DFT results

- monoclinic ordered WVSi1.5Ge0.5 (Pm): r²SCAN mean distance d_avg of the 12 nearest atoms from the V site 2.744 Å